DFT results

monoclinic alumina (100)/tetragonal AgIn5Se8 (001) interface by r²SCAN+rVV10 with HSE06 band edges -> valence offset (film less substrate) -2.01 eV, conduction offset (film less substrate) 3.44 eV
R3m RbIO3(11-20) on Pm-3m SrTiO3(110) by r²SCAN+rVV10 with HSE06 band edges -> valence offset (film less substrate) 0.0993 eV, conduction offset (film less substrate) 0.351 eV
trigonal platinum disulfide (0001)/tetragonal copper gallium sulfide (101) interface by r²SCAN+rVV10 with HSE06 band edges -> valence offset (film less substrate) -0.0236 eV, conduction offset (film less substrate) -1.01 eV
tetragonal zinc germanium arsenide (101)/rhombohedral cesium dichloroiodide (01-12) interface by r²SCAN+rVV10 with HSE06 band edges -> valence offset (film less substrate) 0.989 eV, conduction offset (film less substrate) -1.20 eV